Calculated properties

With HISS, we obtain for the NiAl4 (1 1 0) surface [I4/mmm, tetragonal] (7.8 Å film) (remark: doubtful: it includes the strain energy of another functional's geometry) a surface energy of 1.46 J/m2.
With DFT-HSE06, we obtain for the (010) surface of BaAsF [C2/m] (4.5 Å film) (remark: doubtful: it includes the strain energy of another functional's geometry) a surface energy of 0.31 J/m2.
Calculations on the MgCu5 (10-10) surface [R32, rhombohedral] (6.5 Å film) with DFT-HSE06 (remark: doubtful: it includes the strain energy of another functional's geometry) yield a surface energy of 1.34 J/m2.
With PET-MAD-S 1.6+D3(BJ) (machine-learned potential), we obtain for the BiSF (11-20) surface [P6_3mc, hexagonal] (8.1 Å film) a surface energy of 0.55 J/m2.
Calculations on the Pb2CdSeTe2 (11-20) surface [P3m1, trigonal] (10.9 Å film) with r²SCAN+rVV10+SOC (remark: doubtful: it includes the strain energy of another functional's geometry) yield a surface energy of 0.42 J/m2.
With DFT-HSE06, we obtain for the ordered AlP0.4As0.2Sb0.4 (1 0 0) surface [Imm2, orthorhombic] (6.1 Å film) a surface energy of 0.79 J/m2.
Calculations on the Ge9C (0 1 0) surface [Cm, monoclinic] (3.9 Å film) with DFT-PBEsol yield a surface energy of 0.79 J/m2.
Calculations on the Y3CuAl3Ge2 (10-10) surface [P-62m, hexagonal] (6.0 Å film) with DFT (LDA) (remark: doubtful: it includes the strain energy of another functional's geometry) yield a surface energy of 1.41 J/m2.
Calculations on the (010) surface of Nb3WMo6 [P21/m] (4.5 Å film) with DFT-PBEsol yield a surface energy of 2.99 J/m2.
With DFT (LDA), we obtain for the Hf2Ge (1 0 1) surface [I4/mcm, tetragonal] (6.1 Å film) (remark: doubtful: it includes the strain energy of another functional's geometry) a surface energy of 2.41 J/m2.
With HSEsol, we obtain for the (100) surface of Rh2AgGa2 [P4/mbm] (3.5 Å film) (remark: doubtful: it includes the strain energy of another functional's geometry) a surface energy of 1.79 J/m2.
Calculations on the MnRh2Ga (1 1 0) surface [Fm-3m, cubic] (6.3 Å film) with r²SCAN+rVV10 yield a surface energy of 2.25 J/m2.
With AM05, we obtain for the (100) surface of Tl2HgGeTe4 [I-42m] (4.2 Å film) (remark: doubtful: it includes the strain energy of another functional's geometry) a surface energy of 0.22 J/m2.
Calculations on the (10-11) surface of Mg2Sc2Pt3 [R-3m] (11.6 Å film) with HISS (remark: doubtful: it includes the strain energy of another functional's geometry) yield a surface energy of 1.52 J/m2.
Calculations on the Zr2Co2Al (1 0 0) surface [P4/mbm, tetragonal] (6.9 Å film) with SOGGA (remark: doubtful: it includes the strain energy of another functional's geometry) yield a surface energy of 2.35 J/m2.
Calculations on the ZrNb2Mo2 (0 0 1) surface [Cmcm, orthorhombic] (9.3 Å film) with DFT-r2SCAN yield a surface energy of 2.26 J/m2.
Calculations on the ordered In0.5Ga0.5S (0 1 0) surface [P2_1/m, monoclinic] (5.5 Å film) with DFT-HSE06 yield a surface energy of 0.25 J/m2.
Calculations on the K2Mg2Si2O7 (10-10) surface [P-31m, trigonal] (4.4 Å film) with DFT-HSE06 yield a surface energy of 0.83 J/m2.
With rigid-ion Morse (force field), we obtain for the (0 1 0) surface of strontium orthosilicate (Sr2SiO4) [Fddd, orthorhombic] (7.6 Å film) a surface energy of 0.93 J/m2.
With PET-MAD-S 1.6 (machine-learned potential), we obtain for the (110) surface of Nb2Mo2CN3 [P2/m] (10.2 Å film) a surface energy of 2.07 J/m2.
Calculations on the (10-11) surface of Ba4Zn2In [R-3m] (9.8 Å film) with PET-OMAD-S (machine-learned potential) yield a surface energy of 0.17 J/m2.
Calculations on the Fe3SnGe (10-11) surface [R-3m, rhombohedral] (4.2 Å film) with PET-OMat-S (machine-learned potential) yield a surface energy of 1.14 J/m2.
Calculations on the (010) surface of BaSi [Pnma] (10.2 Å film) with SevenNet-0 (machine-learned potential) yield a surface energy of 0.31 J/m2.
Calculations on the La5Ag3 (1 1 0) surface [P4/mmm, tetragonal] (13.3 Å film) with MACE-MPA-0 (machine-learned potential) yield a surface energy of 0.68 J/m2.